First-principles data

monoclinic La2CuTe4 (space group P21/m) by r2SCAN+rVV10 => DOS at the Fermi level 0.11 per eV per atom
monoclinic U2Os3Si5 (space group C2/c) by DFT (r2SCAN) => DOS at the Fermi level 0.49 per eV per atom
orthorhombic Y4Co3Zn (space group Pmm2) by DFT (r2SCAN) => DOS at the Fermi level 0.56 per eV per atom
monoclinic YIr3P2 (space group C2/m) by DFT (r2SCAN) => DOS at the Fermi level 0.20 per eV per atom
cubic GdMg2Ag (space group Fm-3m) by DFT (r2SCAN) => DOS at the Fermi level 0.39 per eV per atom
Ba3CaZn3 (space group Cmcm) by DFT (r2SCAN) => DOS at the Fermi level 0.91 per eV per atom
tetragonal Sr2CaPd4In3 (space group P-4m2) by DFT (r2SCAN) => DOS at the Fermi level 0.57 per eV per atom
ThPdIn (space group P-62m) by DFT (r2SCAN) => DOS at the Fermi level 0.48 per eV per atom
orthorhombic LaAuGa2 (space group Cmcm) by DFT (r2SCAN) => DOS at the Fermi level 0.47 per eV per atom
CaNb2Rh3 (space group P4/mmm) by DFT (r2SCAN) => DOS at the Fermi level 1.09 per eV per atom
cubic HfAgAuZn (space group F-43m) by DFT (r2SCAN) => DOS at the Fermi level 0.40 per eV per atom
tetragonal Ca2AgAl4Si3 (space group P-4m2) by DFT (r2SCAN) => DOS at the Fermi level 0.42 per eV per atom